{"compound": "zinc-blende CdS", "space_group": "F-43m", "system": "Sb substituting for Cd, 1 in 16", "method": "PBEsol+D3(BJ)", "remark": "doubtful: it includes the strain energy of another functional's geometry", "substitution energy [eV]": 2.80}
{"compound": "rhombohedral BiBaO3", "space_group": "R-3", "system": "Ge(Bi) center (site 2 of 2), 1/6 substitution", "method": "MS0", "remark": "doubtful: it includes the strain energy of another functional's geometry", "substitution energy [eV]": -1.49}
{"compound": "mohite (SnCu2S3)", "system": "Ni(Cu) center (site 2 of 2), 1/12 substitution", "method": "LDA", "remark": "doubtful: it includes the strain energy of another functional's geometry", "substitution energy [eV]": 0.53}
{"compound": "6R-TaSe2", "space_group": "R3m", "system": "Cd(Ta) center (site 1 of 2), 1/8 substitution", "method": "r2SCAN+SOC", "remark": "doubtful: it includes the strain energy of another functional's geometry", "substitution energy [eV]": 2.29}
{"compound": "BaSr2Pd", "space_group": "Cmcm", "system": "Na substituting for Sr, 1 in 12", "method": "PBEsol", "substitution energy [eV]": 0.34}
{"compound": "antifluorite Mg2Ge", "space_group": "Fm-3m", "system": "Br substituting for Ge, 1 in 16", "method": "r2SCAN", "substitution energy [eV]": 1.76}
{"compound": "NbSr2O4", "space_group": "I4/mmm", "system": "In(Nb) center, 1/5 substitution", "method": "HSE06", "remark": "doubtful: it includes the strain energy of another functional's geometry", "substitution energy [eV]": 1.72}
{"compound": "cubic Laves phase Co2Nb", "system": "Bi(Co) center, 1/16 substitution", "method": "r2SCAN-L", "remark": "doubtful: it includes the strain energy of another functional's geometry", "substitution energy [eV]": 2.10}
{"compound": "Co8W2NbTa", "space_group": "P3m1", "system": "Fe(Co) center (site 2 of 4), 1/24 substitution", "method": "r2SCAN", "remark": "doubtful: the cells may be in different spin or electronic states, so their differences needn't come from the stated change", "substitution energy [eV]": -3.90}
{"compound": "AsP3", "space_group": "Cm", "system": "Sb(As) center, 1/12 substitution", "method": "optB88-vdW", "remark": "doubtful: it includes the strain energy of another functional's geometry", "substitution energy [eV]": 0.35}
{"compound": "PbLi2F6", "space_group": "R3", "system": "Mn(Li) center (site 1 of 2), 1/8 substitution", "method": "MS1", "remark": "doubtful: it includes the strain energy of another functional's geometry", "substitution energy [eV]": 1.05}
{"compound": "Sc3Te4", "space_group": "Pbam", "system": "S(Te) center (4-fold site), 1/16 substitution", "method": "PET-OMat-S (machine-learned potential)", "substitution energy [eV]": -0.92}
{"compound": "Bi2YbO4I", "space_group": "P4/mmm", "system": "N(O) center, 1/16 substitution", "method": "r2SCAN+D3(BJ)", "substitution energy [eV]": 4.83}
{"compound": "PbTi2Ba3O9", "space_group": "P-3m1", "system": "N(O) center (next to 2 Ti), 1/18 substitution", "method": "r2SCAN", "remark": "doubtful: it includes the strain energy of another functional's geometry", "substitution energy [eV]": 5.27}
{"compound": "Cu3Si", "space_group": "Pmmn", "system": "Ni(Cu) center (site 1 of 2), 1/24 substitution", "method": "r2SCAN", "substitution energy [eV]": -0.51}
{"compound": "AlGa4Sb5", "space_group": "I-4m2", "system": "Ge(Sb) center (site 1 of 3), 1/15 substitution", "method": "r2SCAN+rVV10", "remark": "doubtful: it includes the strain energy of another functional's geometry", "substitution energy [eV]": 0.79}
{"compound": "NbTaHf2C4", "space_group": "I4/mmm", "system": "Cl(C) center (next to 4 Hf, 1 Nb and 1 Ta), 1/16 substitution", "method": "r2SCAN", "substitution energy [eV]": 2.10}
{"compound": "NaGeSbO5", "space_group": "C2/c", "system": "N(O) center (site 2 of 3), 1/20 substitution", "method": "MACE-MPA-0 (machine-learned potential)", "substitution energy [eV]": 4.73}
{"compound": "Al3As2Sb", "space_group": "P1", "system": "Sn(Al) center (site 4 of 6), 1/12 substitution", "method": "SCAN+rVV10", "remark": "doubtful: it includes the strain energy of another functional's geometry", "substitution energy [eV]": 1.55}
{"compound": "Zn2CuSr2Sb3", "space_group": "P6_3/mmc", "system": "Mg(Cu) center, 1/6 substitution", "method": "r2SCAN+D3(BJ)-ATM+SOC", "substitution energy [eV]": 0.48}
{"compound": "MnCrV3", "space_group": "C2/c", "system": "Cd(Mn) center, 1/6 substitution", "method": "SOGGA", "remark": "doubtful: it includes the strain energy of another functional's geometry", "substitution energy [eV]": 2.87}
{"compound": "TiSn3S4Te4", "space_group": "Cm", "system": "I substituting for Te (site 1 of 3), 1 in 8", "method": "r2SCAN+rVV10+SOC", "substitution energy [eV]": -0.84}
{"compound": "SnPd4Ca2Ge3", "space_group": "P-4m2", "system": "Si(Ge) center (4-fold site), 1/12 substitution", "method": "MS1", "remark": "doubtful: it includes the strain energy of another functional's geometry", "substitution energy [eV]": 0.35}
{"compound": "FeCaSbO5", "space_group": "C2/c", "system": "Cd(Fe) center, 1/4 substitution", "method": "optB88-vdW", "remark": "doubtful: it includes the strain energy of another functional's geometry", "substitution energy [eV]": 1.89}
{"compound": "WNb5C3", "space_group": "P3m1", "system": "Cr(W) center, 1/4 substitution", "method": "r2SCAN+rVV10", "substitution energy [eV]": 0.68}
{"compound": "Bi5SbSe2Te7", "space_group": "P1", "system": "Br(Se) center (next to 6 Bi), 1/4 substitution", "method": "PET-MAD-S 1.6+D3(BJ) (machine-learned potential)", "substitution energy [eV]": -0.37}
{"compound": "NiRh5Ta2", "space_group": "Pbam", "system": "Pt(Ni) center, 1/4 substitution", "method": "r2SCAN+rVV10", "substitution energy [eV]": -0.71}
{"compound": "Hf4CaSr3O12", "space_group": "Pm", "system": "Lu(Hf) center (site 2 of 2), 1/8 substitution", "method": "HSE06", "remark": "doubtful: it includes the strain energy of another functional's geometry", "substitution energy [eV]": 4.09}
{"compound": "zinc-blende BP", "space_group": "F-43m", "system": "Cu substituting for B, 1 in 27", "method": "SevenNet-0 (machine-learned potential)", "substitution energy [eV]": 1.86}
{"compound": "AlGa2N3", "space_group": "Pm", "system": "In(Al) center (site 2 of 2), 1/8 substitution", "method": "r2SCAN", "substitution energy [eV]": 3.44}
{"compound": "GaI2", "space_group": "C2/m", "system": "Ge substituting for Ga, 1 in 8", "method": "optB88-vdW", "remark": "doubtful: it includes the strain energy of another functional's geometry", "substitution energy [eV]": 1.09}
{"compound": "MoTa2Zr2C5", "space_group": "Cm", "system": "Nb(Ta) center (site 1 of 2), 1/6 substitution", "method": "r2SCAN+SOC", "remark": "doubtful: it includes the strain energy of another functional's geometry", "substitution energy [eV]": 0.10}